DFT results

Task: estimate the LDA result for Y6AlC2Pb [P4/mmm] (-1% biaxial strain in the (001) plane).
Answer: total density of states (TDOS) at EF 0.309 states/eV per atom, strain energy 3.248 meV per atom and mean biaxial stress (tension positive) -2.352 GPa

Task: estimate the PBEsol result for monoclinic YLuSi2O7 [C2] (+1.5% axial strain in the [010] direction).
Answer: longest Y bond length in the first coordination shell 2.334 angstrom and strain averaged over the two transverse directions -0.479 %

Q: What does PBE give for SnSrHfTiO6 [F-43m]?
A: The ΔEf is -2.80 eV per atom.

Task: estimate the PBE result for monoclinic HfZrN2 [C2/m] (+1.5% axial strain in the [001] direction).
Answer: atomic volume 12.1 Å³/atom

In the lab, Al2O3 (R-3c) shows a formation enthalpy of -1661.7 kJ/mol (corundum, 298.15 K).
Q: What does PBEsol give for sapphire (aluminum(III) oxide)?
A: The ΔEf is -3.15 eV per atom.

Task: estimate the LDA result for cubic RbGaO2 [Fd-3m] (ε_biax = +1% in the (001) plane).
Answer: effective mass of electrons 0.30 m_e

Task: estimate the PBEsol result for monoclinic Sc2InGa3N6 [Pm] ((001) in-plane biaxial strain of +2%, no out-of-plane cell relaxation).
Answer: strain energy 12.52 meV per atom and mean biaxial stress (tension positive) 8.992 GPa

In experiments on CuAlTe2 (chalcopyrite, I-42d), the density is 5.5 g/cm³.
Task: estimate the PBEsol result for trigonal CuAlTe2 (copper aluminium ditelluride) [P3m1].
Answer: density 5.307 g cm⁻³, mean distance to the closest neighbouring atom 2.551 angstrom, lattice parameter along the a axis 4.234 angstrom, c-axis lattice parameter 6.967 angstrom and average distance from the Cu site to its 4 nearest neighbors 2.542 angstrom